Computed values

Task: estimate the DFT (r2SCAN) result for an O atom (neighbours Ga at 1.86 Å (which has 3 O), Ga at 1.90 Å (4 O), Zn at 2.15 Å (5 O), Zn at 2.22 Å (4 O); 2.67 Å from the defect) at an O vacancy (charge +1; the missing O was bonded to 1 In, 1 Ga and 2 Zn; nearest metals Ga at 1.9 Å, Zn at 2.0 Å, Zn at 2.3 Å, In at 2.8 Å and Ga at 3.5 Å) in amorphous 1:3:6 indium-gallium-zinc oxide (remark: not checked against measurements; a learned potential made the glass; this form is never the stable one in HSE06).
Answer: isotropic component of the ¹⁷O hyperfine tensor -68.6 MHz, principal ¹⁷O hyperfine coupling constant of smallest magnitude -54.3 MHz, oxygen-17 principal hyperfine parameter A of intermediate magnitude -54.6 MHz and ¹⁷O hyperfine principal value (largest in magnitude) -97.0 MHz

Q: What does transition-state theory on r2SCAN+rVV10 give for the reaction [C4H12NSi]* + Mo(cht)(CO)3 → [C4H12NSi]Mo(cht)(CO)2* + CO (Mo(cht)(CO)3 = tricarbonyl(cycloheptatriene)molybdenum) at a full inhibitor layer of bis(dimethylamino)dimethylsilane (bound by SiMe2(NMe2)2 + H* → SiC4H12N* + C2H7N; 1.8 per nm²) on amorphous Al2O3 with 7.2 OH per nm² (1.11 nm² cell, gas at 10 Pa) (remark: not checked against measurements; a spectator ligand has slipped on or left its metal; an unconfirmed saddle; one patch of a glass that a learned potential made; the slab has a lower form; with estimated vibrations)?
A: The Arrhenius parameter Ea for the rate constant from the adsorbed state at 250 °C is 1.79 eV, the base-10 logarithm of the Arrhenius A factor for reaction from the adsorbed precursor state in s⁻¹ at 250 °C is 11.8, the log10 of the rate constant from the adsorbed state in s⁻¹ at 250 °C is -5.4, the log10 of the back-reaction rate constant in s⁻¹ at 250 °C is 10.4 and the log10 of the reaction probability at 250 °C is -17.9.

Q: What does HISS give for an O vacancy holding one H in amorphous Ga-Zn oxide (Ga:Zn = 1:1) (remark: a learned potential made the glass; not checked against measurements; leaves out levels buried in the valence band; some of its traps are shallow in r2SCAN, and may ionise in a larger cell)?
A: The standard deviation over sites of the occupied Kohn-Sham defect level, charge -1 is 0.59 eV.

Q: What does HSE06 on r2SCAN geometries give for InP (F-43m) (in tension along [111], other stresses relaxed) (remark: the same calculation in r2SCAN missed its lab check)?
A: The ideal tensile strength (ITS) estimate at the critical strain from r2SCAN is 12.6 GPa.

Task: estimate the ωB97M-V//PBE0-D3(BJ) result for the gas-phase reaction ZrCl3(OtBu) → ZrCl3 + OtBu (remark: not checked against measurements).
Answer: bond dissociation energy at 298 K (as an enthalpy) 495.8 kJ/mol, reaction Gibbs free energy at 298 K and 1 bar 445 kJ/mol, reaction Gibbs free energy at 500 K and 1 bar 407 kJ/mol and reaction Gibbs free energy at 700 K and 1 bar 371 kJ/mol

Task: estimate the optB88-vdW//rev-vdW-DF2 result for the elementary step AlCl₃F* → AlCl₂F* + Cl* on the Al-terminated (110) surface of γ-TiAl (remark: this method puts whole depositions too far uphill).
Answer: ΔE_rxn (species adsorbed separately) -0.19 eV

Task: estimate the DFT (r2SCAN) result for an O atom (bonded to 1 In, 1 Ga and 2 Zn; 3.24 Å from the defect) at interstitial H (charge -1; as a hydroxyl; nearest metals Zn at 2.5 Å, Zn at 2.6 Å, In at 2.6 Å, In at 2.8 Å and Ga at 2.8 Å) in amorphous 2:1:1 indium-gallium-zinc oxide (remark: not checked against measurements; a learned potential made the glass; metals trap two of the electrons, and in HSE06 such forms are almost never as stable as charge +1; includes a lasting rearrangement of the glass; without the cell's charged background, about 0.2 eV higher per unit of positive charge; with the core hole its sign may differ).
Answer: O 1s binding energy shift without final-state effects, relative to the O average in the defect-free film 0.04 eV and O 1s binding energy shift in the initial-state approximation, relative to the same atom without the defect -0.09 eV

Task: estimate the DD-PBE0 + transition-state theory with r2SCAN prefactors result for interstitial H in amorphous InGaZnO4 (168-atom sample no. 5) (remark: a learned potential made the glass; the activation energy is too high, to judge by measurements).
Answer: log10 D (cm²/s) at 100 °C, q = +1 -17.8, log10 D (cm²/s) at 200 °C, q = +1 -14.5, log10 D (cm²/s) at 300 °C, q = +1 -12.3 and log10 D (cm²/s) at 400 °C, q = +1 -10.7